Simulation summary

[r2SCAN+rVV10] BaMgSi (P4/nmm), (001) surface: workfunction = 1.73 eV
[HSE06] Ba4O3I2 (C222): calculated band gap = 3.20 eV